Simulation summary

Be2Cd3Se4Te [Imm2]
functional: DFT (PBEsol)
electron effective mass: 0.10 m_0

SiF4 [C2/c], on the lattice of GeF4
functional: rVV10
electron effective mass: 0.63 m_0

C20H8N2S4 [P21, No. 4], external pressure of 4.5 GPa
functional: optPBE-vdW
electron effective mass: 6.59 m_0

C4H6N4O3S2 [P-1, No. 2], ε_biax = -1.5% in the (100) plane
functional: r2SCAN+D3(BJ)
remark: doubtful
electron effective mass: 3.36 m_0

Ga1 In1 K2 Sb2 [Cm, No. 8]
functional: DFT (r2SCAN)
remark: doubtful: the gap is so narrow that the bands may be inverted
electron effective mass: 0.15 m_0

Ca1 Ge1 Se2 [Fd-3m, No. 227]
functional: WC
electron effective mass: 0.25 m_0

Al3 As1 In1 Sb3 [P3m1, No. 156]
functional: SCAN+rVV10
electron effective mass: 0.08 m_0

Au2 P1 Rb1 Se4 [I222, No. 23], ε_biax = +0.75% in the (001) plane
functional: hybrid DFT (HSE06)
remark: doubtful
electron effective mass: 0.36 m_0

hcp argon, external pressure of 2 GPa
functional: DFT-LDA
electron effective mass: 0.46 m_0
experiment: Ar (solid, Fm-3m) at ambient pressure: electron mass = 0.45 m_e (from Wannier series of methyl iodide impurity, impurity absorption spectra)

Tl2MnSiSe4 [I-42m]
functional: DFT (PBEsol)
electron effective mass: 0.31 m_0

Al1 Ga7 N8 [Cm, No. 8], external pressure of 4 GPa
functional: DFT (r2SCAN)
electron effective mass: 0.21 m_0

As1 H1 In1 Na1 [P63mc, No. 186]
functional: DFT (PBEsol)
electron effective mass: 0.08 m_0